Calculated properties

Calculations on MnMoTeO6 (P21212) with r²SCAN+U+rVV10 yield a band-edge d-orbital character (lesser of donor at the valence edge and acceptor at the conduction edge) of 48 %.
Calculations on double perovskite MoFeCa₂O₆ with r²SCAN+U yield a band-edge d-orbital character (lesser of donor at the valence edge and acceptor at the conduction edge) of 58 %.